MnFeIr<sub>2</sub>Co<sub>2</sub>In<sub>2</sub> (#115), P-4m2 order with 67% unlike pairs
functional: GGA-PBEsol
computed bandgap energy: 0.00 eV

ordered Ga<sub>0.25</sub>Al<sub>0.75</sub>P<sub>0.5</sub>As<sub>0.5</sub> (#38), -1.6% biaxial strain in the (010) plane
functional: HSE
volume per atom: 21.2 Å^3/atom

PdNi<sub>2</sub>Sn (#123)
functional: AM05
density of states within about 0.2 eV of the Fermi energy: 0.614 states/eV per atom
average Fermi velocity: 1.630 10⁵ m/s

ordered CaPd<sub>2</sub>As<sub>1.5</sub>Sb<sub>0.5</sub> (#115)
functional: HSE12s
computed bandgap energy: 0.00 eV

FePd<sub>3</sub>Pt<sub>5</sub> (#44), spins alternating (110) planes
functional: r²SCAN
density ρ: 16.78 g cm⁻³
⟨d<sub>NN</sub>⟩: 2.714 angstrom

Sn<sub>2</sub>HgSeTe<sub>2</sub> (#44)
functional: vdW-DF-cx
computed bandgap energy: 0.00 eV

C26H10F4S4 (P21/c), at 2 GPa
functional: HSE06+D3(BJ)
remark: doubtful: the cell isn't fully relaxed
lowest optical-branch frequency at the BZ center (negative for an imaginary mode): 25.11 1/cm

ReSnTeS2Se (Cm), +3% biaxial strain in the (010) plane, other dimensions held
functional: vdW-DF
density of states within about 0.4 eV of the Fermi energy: 0.406 states/eV per atom